With r2SCAN, we obtain for a C interstitial defect in monoclinic gallia (charge 0, at a 3-fold site of O, C1 symmetry, local vibrational mode: the 2nd highest of 2, an asymmetric Ga-C-Ga stretch) (remark: its lab check passed, but had no case like this) an isotope shift of the harmonic wavenumber (¹³C in place of ¹²C at the defect's C) of -31.4 cm-1.

With r2SCAN, we obtain for N on O's site next to interstitial H in HfSiO4 (I41/amd) (charge +2, C1 symmetry, local vibrational mode: the 3rd highest of 4, an asymmetric O-N-Si stretch, in a phonon gap) (remark: its lab check passed, but had no case like this) an isotope shift of the harmonic wavenumber (¹⁵N in place of ¹⁴N at the defect's N) of -15.1 cm-1 and an isotope shift of the harmonic wavenumber (¹⁸O in place of ¹⁶O at an O 1.51 Å from the defect's N) of -9.6 cm-1.

Calculations on vanadium (V, which isn't a vacancy) on Si's site next to interstitial C in 4H-SiC (P63mc) (4H polytype, charge -1, C3v symmetry, local vibrational mode: the only one, an asymmetric C-C-V stretch) with r2SCAN yield an isotope shift of the harmonic wavenumber (¹³C in place of ¹²C at the defect's C) of -43.3 cm-1 and an isotope shift of the harmonic wavenumber (¹³C in place of ¹²C at a C 1.38 Å from the defect's C) of -15.4 cm-1.

With r2SCAN, we obtain for B at a substitutional site complexed with Au at a substitutional site in diamond cubic elemental silicon (No. 227) (charge 0, Cs but nearly C3v symmetry, local vibrational mode: the highest of 2) (remark: the ground state's spin is unsure; a nearby empty level may soften the modes too much; another spin is lower in r2SCAN) an isotope shift of the harmonic wavenumber (¹⁰B in place of ¹¹B at the defect's B) of 24.7 cm-1.

With r2SCAN, we obtain for Sn on Zn's site next to interstitial H in wurtzite ZnO (P63mc) (charge +1, Cs symmetry, local vibrational mode: the highest of 4, mainly a stretch of O-H) an isotope shift of the harmonic wavenumber (D in place of the defect's H) of -971.0 cm-1, a harmonic H/D wavenumber ratio (D in place of the defect's H) of 1.377 and an isotope shift of the harmonic wavenumber (¹⁸O in place of ¹⁶O at an O 0.97 Å from the defect's H) of -10.7 cm-1.

Calculations on C replacing Si complexed with C replacing O in α-quartz silicon(IV) oxide (charge 0, C1 symmetry, local vibrational mode: the highest of 3, shared by the defect's C and C) with r2SCAN (remark: its lab check passed, but had no case like this) yield an isotope shift of the harmonic wavenumber (¹³C in place of ¹²C at both of the defect's C) of -58.3 cm-1.

With r2SCAN, we obtain for a H interstitial defect in w-aluminium nitride (charge -1, C3v symmetry, local vibrational mode: the 2nd highest of 2) an isotope shift of the harmonic wavenumber (D in place of the defect's H) of -372.1 cm-1 and a harmonic H/D wavenumber ratio (D in place of the defect's H) of 1.368.

Calculations on a N vacancy complexed with C replacing Si in β-trisilicon tetranitride (charge +1, Cs symmetry, local vibrational mode: the highest of 2, mainly a stretch of N-C) with r2SCAN yield an isotope shift of the harmonic wavenumber (¹³C in place of ¹²C at the defect's C) of -31.2 cm-1 and an isotope shift of the harmonic wavenumber (¹⁵N in place of ¹⁴N at an N 1.38 Å from the defect's C) of -9.8 cm-1.

With r2SCAN, we obtain for a H interstitial defect complexed with Cl replacing S in 2H-molybdenum(IV) sulfide (No. 194) (2H polytype, at the measured lattice, charge 0, Cs symmetry, local vibrational mode: the 4th highest of 5, mostly of atoms other than the defect's H, in a phonon gap) (remark: its lab check passed, but had no case like this) an isotope shift of the harmonic wavenumber (³⁷Cl in place of ³⁵Cl at a Cl 1.86 Å from the defect's H) of -4.3 cm-1.

Calculations on an O interstitial complexed with Hf replacing Al in sapphire (aluminium oxide) (charge +1, C1 symmetry, local vibrational mode: the 2nd highest of 2, mainly a stretch of Al-O) with r2SCAN (remark: its lab check passed, but had no case like this; may lie within the host's longitudinal optical band) yield an isotope shift of the harmonic wavenumber (¹⁸O in place of ¹⁶O at the defect's O) of -9.3 cm-1.

With r2SCAN, we obtain for a H interstitial defect complexed with In replacing Ga in wurtzite gallium mononitride (No. 186) (charge -1, Cs symmetry, local vibrational mode: the 2nd highest of 3) an isotope shift of the harmonic wavenumber (D in place of the defect's H) of -373.0 cm-1 and a harmonic H/D wavenumber ratio (D in place of the defect's H) of 1.373.

With r2SCAN, we obtain for a C interstitial defect in monoclinic hafnium dioxide (charge +1, C1 symmetry, local vibrational mode: the 2nd highest of 2, an asymmetric O-C-O stretch) (remark: its lab check passed, but had no case like this) an isotope shift of the harmonic wavenumber (¹³C in place of ¹²C at the defect's C) of -19.1 cm-1.

With r2SCAN, we obtain for a H interstitial defect in rutile tin(IV) oxide (charge +1, Cs symmetry, local vibrational mode: the 3rd highest of 3, a bend or wag of H across its bond to O) an isotope shift of the harmonic wavenumber (¹⁸O in place of ¹⁶O at an O 0.99 Å from the defect's H) of -4.4 cm-1.

Calculations on a H interstitial defect complexed with C replacing O in bixbyite indium sesquioxide (No. 206) (charge +1, C1 symmetry, local vibrational mode: the 6th highest of 6, in a phonon gap) with r2SCAN (remark: its lab check passed, but had no case like this; may lie within the host's longitudinal optical band) yield an isotope shift of the harmonic wavenumber (¹³C in place of ¹²C at the defect's C) of -1.5 cm-1.

With r2SCAN, we obtain for O replacing P complexed with Cd replacing In in zinc blende indium monophosphide (charge 0, C3v symmetry, local vibrational mode: the highest of 2, 2-fold degenerate) (remark: the structure may be metastable in r2SCAN) an isotope shift of the harmonic wavenumber (¹⁸O in place of ¹⁶O at the defect's O) of -19.7 cm-1.

With r2SCAN, we obtain for interstitial H next to interstitial H in cubic BAs (F-43m) (charge 0, C3v symmetry, local vibrational mode: the 2nd highest of 6, mainly a stretch of As-H) (remark: the cell may be too small) an isotope shift of the harmonic wavenumber (D in place of H at both of the defect's H) of -620.1 cm-1 and a harmonic H/D wavenumber ratio (D in place of H at both of the defect's H) of 1.406.

With r2SCAN, we obtain for C on S's site next to interstitial H in 2H-WS2 (P63/mmc) (2H polytype, at the measured lattice, charge -1, C3v symmetry, local vibrational mode: the 2nd highest of 4, a bend or wag of H across its bond to C, 2-fold degenerate) an isotope shift of the harmonic wavenumber (¹³C in place of ¹²C at the defect's C) of -3.6 cm-1.

With r2SCAN, we obtain for a H interstitial defect complexed with N replacing O in m-zirconium oxide (charge 0, at a 3-fold site of O, C1 symmetry, local vibrational mode: the highest of 2, mainly a stretch of N-H) an isotope shift of the harmonic wavenumber (D in place of the defect's H) of -917.7 cm-1, a harmonic H/D wavenumber ratio (D in place of the defect's H) of 1.372 and an isotope shift of the harmonic wavenumber (¹⁵N in place of ¹⁴N at the defect's N) of -6.8 cm-1.

Calculations on Si on Ge's site next to interstitial H in diamond-cubic Ge (Fd-3m) (at the measured lattice, charge +1, C3v symmetry, local vibrational mode: the 4th highest of 4) with r2SCAN yield an isotope shift of the harmonic wavenumber (D in place of the defect's H) of -0.1 cm-1, a harmonic H/D wavenumber ratio (D in place of the defect's H) of 1.000 and an isotope shift of the harmonic wavenumber (³⁰Si in place of ²⁸Si at the defect's Si) of -8.4 cm-1.

With r2SCAN, we obtain for a Ga vacancy complexed with B replacing Ga in zinc blende gallium monoarsenide (charge -3, Cs symmetry, local vibrational mode: the 2nd highest of 3) an isotope shift of the harmonic wavenumber (¹⁰B in place of ¹¹B at the defect's B) of 21.3 cm-1.

With r2SCAN, we obtain for a H interstitial defect complexed with C replacing N in hexagonal boron nitride (at the measured lattice, charge 0, C3v symmetry, local vibrational mode: the only one, mainly a stretch of C-H) an isotope shift of the harmonic wavenumber (D in place of the defect's H) of -800.3 cm-1, a harmonic H/D wavenumber ratio (D in place of the defect's H) of 1.370 and an isotope shift of the harmonic wavenumber (¹³C in place of ¹²C at the defect's C) of -7.3 cm-1.